DFT results

monoclinic InGa2N3 (Cm), -1% biaxial strain in the (100) plane by DFT (PBE) -> largest Ga–ligand distance in the first coordination shell 2.061 Å, strain perpendicular to the (100) plane 0.510 %